DFT (LDA) gives Fe3NiAs4 (Pm) (compare: elements) a computed Kohn–Sham gap in the local-density approximation (LDA) of 0.00 eV.